Computed values

La2Pb2S3OCl2 (space group Pm)
functional: SevenNet-0+D3(BJ) (machine-learned potential)
remark: doubtful: the cell and its end members may not have kept one structure
enthalpy of mixing ΔH_mix from the P21/m end members LaPbO2Cl and LaPbS2Cl: 3.444 meV/atom